{"formula": "TiNb2In2", "sg": "R-3m", "xc": "r2SCAN meta-GGA", "nearest neighbours (Ti–Nb) [Å]": 2.79, "nearest neighbours (In–In) [Å]": 2.86}
{"formula": "trigonal LaRhTe", "sg": "P3m1", "xc": "r2SCAN meta-GGA", "electrons per atom (filled shells, La 5d)": 2.1, "band centre from the Fermi level (filled shells, La 5d) [eV]": -2.89, "electrons per atom (filled shells, La 4f)": 0.2, "band centre from the Fermi level (filled shells, La 4f) [eV]": -1.79, "electrons per atom (filled shells, Rh 4d)": 8.5, "band centre from the Fermi level (filled shells, Rh 4d) [eV]": -2.11}
{"formula": "hexagonal BaCdCrH₆", "sg": "P6̄m2", "xc": "r2SCAN meta-GGA", "site moments (Cr) [μB]": 1.90}
{"formula": "trigonal FeMgO₆Te", "sg": "P312", "xc": "r2SCAN+U", "mean Bader charge (Mg) [e]": 1.79, "mean Bader charge (Fe) [e]": 1.98, "mean Bader charge (Te) [e]": 3.44, "mean Bader charge (O) [e]": -1.20}
{"formula": "orthorhombic Ba₃F₁₀Pa", "sg": "Cmcm", "xc": "r2SCAN meta-GGA", "electron mass (along c) [m_e]": 30}
{"formula": "monoclinic AuBa₃Mg", "sg": "C2/m", "xc": "r2SCAN meta-GGA", "field gradient Vzz (Mg) [×10²¹ V/m²]": -1.11, "field gradient's asymmetry (Mg)": 0.27, "quadrupole coupling size (Mg) [MHz]": 5.33, "highest NQR line (Mg) [MHz]": 1.57}
{"formula": "monoclinic CoF₄Tl", "sg": "C2/c", "xc": "r2SCAN+U", "energy above hull [meV/atom]": 54, "density [g/cm³]": 6.45, "formation energy with spin-orbit coupling [eV/atom]": -2.110}
{"formula": "tetragonal CaCo₄P₄Y", "sg": "P4/mmm", "xc": "r2SCAN meta-GGA", "field gradient Vzz (Co) [×10²¹ V/m²]": -2.45, "field gradient's asymmetry (Co)": 0.31, "quadrupole coupling size (Co) [MHz]": 24.9, "highest NQR line (Co) [MHz]": 5.28}
{"formula": "cubic C₃Cr₁₀Mo", "sg": "Fm3̄m", "xc": "r2SCAN meta-GGA", "mean Bader basin volume (Mo) [Å³]": 16.1, "mean Bader basin volume (Cr) [Å³]": 10.9, "mean Bader basin volume (C) [Å³]": 10.5}
{"formula": "La4Mg", "sg": "I4/mmm", "xc": "r2SCAN meta-GGA", "elastic constant (C11) [GPa]": 48.4, "elastic constant (C12) [GPa]": 7.9, "elastic constant (C13) [GPa]": 23.0, "elastic constant (C33) [GPa]": 40.4, "elastic constant (C44) [GPa]": 30.8, "elastic constant (C66) [GPa]": 18.1}
{"formula": "orthorhombic Ir₄La₃Zn₄", "sg": "Immm", "xc": "r2SCAN meta-GGA", "permittivity at 633 nm (ε1)": 0.62, "permittivity at 633 nm (ε2)": 29}
{"formula": "monoclinic BiLa₆Sn₂Te₃", "sg": "C2/m", "xc": "r2SCAN+rVV10", "volume [Å³/atom]": 35.1}
{"formula": "trigonal Cu₈In₃Sn", "sg": "P3m1", "xc": "r2SCAN meta-GGA", "states at the Fermi level per eV per atom of its element (Cu 3d)": 0.062, "states at the Fermi level per eV per atom of its element (In 5s)": 0.12, "states at the Fermi level per eV per atom of its element (In 5p)": 0.21, "states at the Fermi level per eV per atom of its element (Sn 5s)": 0.14, "states at the Fermi level per eV per atom of its element (Sn 5p)": 0.21}
{"formula": "tetragonal GaZnZr₆", "sg": "P4/mmm", "xc": "r2SCAN meta-GGA", "bulk modulus [GPa]": 100}
{"formula": "tetragonal Al₂GaLaZn", "sg": "I4̄m2", "xc": "r2SCAN meta-GGA", "volume [Å³/atom]": 20.4}
{"formula": "triclinic C₁₇H₈F₃N₅", "sg": "P1̄", "xc": "r2SCAN+rVV10 shifted to the HSE06 gap", "refractive index at long wavelengths": 2.15, "electronic permittivity": 4.63, "birefringence at long wavelengths": 0.987, "birefringence at 589 nm": 1.734, "onset of direct absorption at 1 per μm [eV]": 1.53, "calculated onset above band gap [eV]": 0.00}